First-principles data

Compound, Space group, Method, Remark, net magnetization [μB/atom]
AuScO2, P63/mmc, HSE06, -, 0.00
KMgSb, P4/nmm, r²SCAN+rVV10, -, 0.00
LaBC5, I41md, r2SCAN, -, 0.00
SmH2, Fm-3m, r2SCAN, 4f moments left out, 0.00